According to r2SCAN with HSE06 band edges, a Ni-for-Y substitution (Ni_Y) in YAG (Y3Al5O12) (remark: such peaks were too low in GaN; this method missed its lab check on levels) has an Eem (radiative e⁻ capture, initial charge 0) of 3.62 eV. At the r2SCAN with HSE06 band edges level, a Ta interstitial (Ta_i) in MgZn3Se4 (P-43m) (an ordered alloy) (remark: a lower state may be missing; such peaks were too low in GaN) shows a peak photon energy emitted if hole capture by the +1 charge state is radiative of 1.29 eV. According to r2SCAN with HSE06 band edges, a Sb-for-La substitution (Sb_La) in cubic La2O3 (on the 8a site with 6 O neighbours at a mean 2.45 Å) (remark: such peaks were too low in GaN) has a peak photon energy emitted if hole capture by the -2 charge state is radiative of 2.52 eV. At the r2SCAN+rVV10 with HSE06 band edges level, an Au interstitial (Au_i) in Mg3CdTe4 (P-43m) (an ordered alloy) (remark: a lower state may be missing; such peaks were too low in GaN) shows a peak photon energy emitted if hole capture by the -1 charge state is radiative of 1.52 eV. At the r2SCAN with HSE06 band edges level, an Ag interstitial (Ag_i) in cubic diamond (C) (remark: a lower state may be missing; not converged with the cell's size; such peaks were too low in GaN) shows a peak photon energy emitted if hole capture by the -1 charge state is radiative of 2.79 eV. At the r2SCAN with HSE06 band edges + a polaron self-interaction correction level, a Bi-for-Zn substitution (Bi_Zn) in ZnSe (remark: such peaks were too low in GaN) shows a peak photon energy emitted if hole capture by the 0 charge state is radiative of 1.35 eV. At the r2SCAN+rVV10 with HSE06 band edges level, a Ta-for-Ge substitution (Ta_Ge) in Ge4SeS3 (P-1) (an ordered alloy, on the 2i site with 3 S neighbours at a mean 2.44 Å) (remark: such peaks were too low in GaN) shows an Eem (radiative e⁻ capture, initial charge +1) of 0.72 eV. At the r2SCAN with HSE06 band edges level, interstitial Au in cubic SrTiO3 (Pm-3m) (remark: a lower state may be missing; such peaks were too low in GaN) shows a peak photon energy emitted if hole capture by the +1 charge state is radiative of 0.70 eV. According to r2SCAN+rVV10 with HSE06 band edges, a Nb-for-Ge substitution (Nb_Ge) in cristobalite-like GeSe2 (I-42d) (remark: such peaks were too low in GaN; this method missed its lab check on levels) has an Eem (radiative e⁻ capture, initial charge +1) of 1.35 eV. According to r2SCAN+rVV10 with HSE06 band edges, Nb on Zn's site in ZnTe (F-43m) (remark: such peaks were too low in GaN) has a peak photon energy emitted if hole capture by the 0 charge state is radiative of 1.17 eV.